Compound; Space group; Case; Method; Remark; r2SCAN+U Boltzmann-transport lattice thermal conductivity κl along the highest-κ direction at 300 K [W/m-K]; Average κL at 300 K without isotope scattering (r2SCAN+U, phonon BTE) [W/m-K]; a-axis lattice thermal conductivity κ_lat at 300 K (r2SCAN+U, phonon BTE) [W/m-K]; Lattice thermal conductivity along the b axis at 300 K (BTE, r2SCAN+U) [W/m-K]; Phonon thermal conductivity in the c direction at 300 K from the BTE with r2SCAN+U force constants [W/m-K]
Mg₄VO₅; R-3m, #166; temperature: 300; r²SCAN+U; without scattering by spins; 30.98; 28.73; 30.98; 30.98; 16.80